Computed values

crystal  symmetry  theory  remark  highest optical phonon frequency at Γ [cm^-1]
hexagonal CdCu₆In intermetallic  P6̄m2, #187  PET-OMat-S (machine-learned potential)  without LO-TO splitting  210